LC-ωPBE-D3(BJ)/SMD//B3LYP-D4 with no outer waters gives the aqueous conversion of [Au(C10H13N2O8)(OH)]⁻ (distorted square pyramidal, singlet, ligand bound by 2 amine N and 2 carboxyl O, protonated at carboxyl O) to [Au(C10H13N2O8)(OH)]⁻ (square planar, singlet, ligand bound by 2 amine N and 1 carboxyl O, protonated at carboxyl O) (ligand, in any protonation state: ethylenediaminetetraacetate) (remark: not checked against measurements) a standard Gibbs energy change at 25 °C of 6.8 kJ/mol.

ωB97M-V/SMD//B3LYP-D4 with 12 explicit outer waters and a learned potential's vibrations gives the aqueous conversion of [La(C2H3O2)2(H2O)5]⁺ (capped square antiprismatic, singlet, ligand bound by 4 carboxyl O) to [La(C2H3O2)2(H2O)6]⁺ (capped square antiprismatic, singlet, ligand bound by 3 carboxyl O) (balanced by liquid water; ligand, in any protonation state: acetate) (remark: not checked against measurements; unsure by about 10 kJ/mol) a standard Gibbs energy change at 25 °C of 0.0 kJ/mol.

ωB97M-V/SMD//B3LYP-D4 with 12 explicit outer waters and a learned potential's vibrations gives the aqueous conversion of [Ba(NH3)(OH)(H2O)5]⁺ (capped octahedral, singlet) to [Ba(NH3)(OH)(H2O)6]⁺ (dodecahedral, singlet) (balanced by liquid water) (remark: not checked against measurements; unsure by about 10 kJ/mol) a standard Gibbs energy change at 25 °C of 6.0 kJ/mol.

r2SCAN-D4/SMD//B3LYP-D4 with no outer waters gives the aqueous conversion of [Ca(C2H4O7P2)(H2O)5]²⁻ (pentagonal bipyramidal, singlet, ligand bound by 2 phosphoryl O, protonated at alcohol O) to [Ca(C2H4O7P2)(H2O)4]²⁻ (pentagonal bipyramidal, singlet, ligand bound by 3 phosphoryl O, protonated at alcohol O) (balanced by liquid water; ligand, in any protonation state: 1-hydroxyethane-1,1-diphosphonate) (remark: not checked against measurements) a standard Gibbs energy change at 25 °C of -0.2 kJ/mol.